Calculated properties

Task: estimate the r²SCAN result for the (210) surface of YPaOs (Pnma).
Answer: specific surface energy 1.36 J/m2

Task: estimate the r²SCAN result for GaPdMn₂ (I4/mmm).
Answer: E_form -0.34 eV per atom

Task: estimate the G₀W₀@HSE06 with spin-orbit coupling result for Bi₂InCdNa (P2/m) (start: HSE06).
Answer: energy margin of the topological classification (G0W0) 0.65 eV, signed inversion gap at the G0W0 level (negative when bands are inverted) -0.97 eV and lasting inversion energy from one-shot GW -0.65 eV

Q: What does HSE06 give for NbZrO₄ (C2/m)?
A: The volume is 11.8 Å³/atom.

Q: What does r²SCAN give for a (0001) slab of Mn₂AsTe (P6̄m2)?
A: The specific surface energy is 0.37 J/m2.

Task: estimate the r²SCAN result for the (0001) surface of ZrMn2Pd3 (P-3m1).
Answer: specific surface energy 1.62 J/m2

Task: estimate the r²SCAN result for Be₃CoO (P4̄m2) (no spin).
Answer: volume 8.0 Å³/atom

Q: What does r2SCAN+rVV10 give for antimony trioxide (P2₁/m) (no spin)?
A: The mass density is 4.80 g/cm3 and the atomisation energy per atom is 4.20 eV per atom.
Experiment gives Sb2O3 (phase not stated) a cohesive energy of 4.0547 eV per atom (0 K). Experiment gives Sb2O3 (valentinite, Pccn) a density of 5.79 g/cm³.

Q: What does r²SCAN give for ZrPdO₃ (P1̄)?
A: The mass density is 6.80 g/cm3 and the energy relative to competing phases is 67 meV/atom.

Task: estimate the r2SCAN+rVV10 result for Au₃MoP₂ (P3).
Answer: calculated band-gap energy 0.00 eV

Task: estimate the r2SCAN+rVV10 result for TiCo₃S₅ (P3̄m1).
Answer: volume 15.3 Å³/atom

Task: estimate the HSE06 result for VSc₂CoN₄ (P1̄).
Answer: volume 10.3 Å³/atom

Task: estimate the r2SCAN+rVV10 result for Sc₂CaSiSe₆ (P1̄).
Answer: net magnetic moment μ 0.00 μ_B/atom

Q: What does r2SCAN+rVV10 give for RuZrP₂ (Cm)?
A: The E_form is -0.88 eV per atom.

Task: estimate the r2SCAN+U result for ferric oxide (Pc).
Answer: site magnetic moment (max.) 3.95 μB, saturation magnetization 0.53 T and ferromagnetic stabilization energy relative to the lowest competing magnetic order -274 meV per magnetic atom
As measured, Fe2O3 (hematite, R-3c) has an ordered moment of 4.9 μB (for Fe, bulk). As measured, Fe2O3 (maghemite) has a saturation magnetisation of 0.54 T.

Q: What does r²SCAN give for Rh₅BF₁₈ (P1̄)?
A: The E_form is -2.00 eV per atom.

Task: estimate the r²SCAN result for NaTaWN4 (Pnma).
Answer: mass density 8.19 g/cm3, energy relative to competing phases -12 meV/atom and atomisation energy per atom 6.02 eV per atom

Q: What does r2SCAN+DMFT at 600 K give for MgVO2 (P4/mmm) (double counting: following, bands: r2scan, kelvin: 600)?
A: The DMFT fractional weight of one magnetic ion species in the states at the poorer gap edge is 90 %.

Task: estimate the r2SCAN+rVV10 result for MgLi₅SbTe₂ (P3̄m1).
Answer: E_form -1.01 eV per atom

Q: What does r2SCAN+rVV10 give for zinc blende mercury sulfide?
A: The mass density is 7.54 g/cm3, the atomisation energy per atom is 2.11 eV per atom and the DOS at EF is 0.004 per eV per atom.
In experiments on HgS (F-43m), the density is 7.712 g/cm³ (sphalerite, 298 K, X-ray density) and the cohesive energy is 95 kcal/mol, or 2.06 eV per atom (four-coordinate structure).

Task: estimate the r²SCAN result for FeCrGe (Pnma).
Answer: volume 13.8 Å³/atom

Q: What does r²SCAN give for VCu₂O₅ (P1̄)?
A: The site magnetic moment (max.) is 0.57 μB, the saturation magnetization is 0.00 T and the ferromagnetic stabilization energy relative to the lowest competing magnetic order is -20 meV per magnetic atom.

Task: estimate the r2SCAN+rVV10 result for TiGa₂S₅ (P2₁/c).
Answer: mass density 3.34 g/cm3, energy relative to competing phases 99 meV/atom and atomisation energy per atom 4.27 eV per atom

Q: What does r²SCAN give for iron digermanide (Fm3̄m)?
A: The K0 is 84 GPa.

Task: estimate the r²SCAN result for BaYO₄B (P6̄).
Answer: volume 14.5 Å³/atom

Q: What does r²SCAN give for Ru₁₂Er₂Sr₃O₃₆ (R3̄m) (remark: 4f moments left out)?
A: The site magnetic moment (max.) is 1.34 μB, the saturation magnetization is 0.00 T and the ferromagnetic stabilization energy relative to the lowest competing magnetic order is -193 meV per magnetic atom.

Q: What does r²SCAN give for Re₂CrMo₆C₉ (P6̄2m)?
A: The K0 is 381 GPa.

Q: What does DD-r2SCANH with spin-orbit coupling give for In₄CaNa₁₅O₉F₁₁ (Pm)?
A: The calculated band-gap energy is 3.54 eV.

Task: estimate the r2SCAN+U result for VHfO₄ (C2/m).
Answer: volume 13.0 Å³/atom

Q: What does r²SCAN give for Li2Mn3Al3B16 (P6/mmm)?
A: The E_form is -0.21 eV per atom.

Q: What does r2SCAN+U give for MnCoZn₂O₄ (Pc)?
A: The net magnetic moment μ is 0.00 μ_B/atom.

Task: estimate the r2SCAN+U result for Mn2AlO2F3 (Cm).
Answer: site magnetic moment (max.) 4.22 μB, saturation magnetization 0.00 T and ferromagnetic stabilization energy relative to the lowest competing magnetic order -24 meV per magnetic atom